First-principles data

## Ga₄BAs₄Sb (R3m, rhombohedral)
DFT-r2SCAN results
formation energy: -0.16 eV/atom

## HfTaGe (I4/mmm, tetragonal)
PET-OMat-S (machine-learned potential) results
volume: 18.4 Å³/atom

## NbOCl₂ (C2/m, monoclinic)
r2SCAN+rVV10 results
formation energy: -2.14 eV/atom
experiment: NbOCl2 (C2): formation enthalpy = -185 kcal/mol (298 K)

## Ag2ZnAl2S5 (Cm)
PET-MAD-S 1.6 (machine-learned potential) results
volume: 20.9 Å³/atom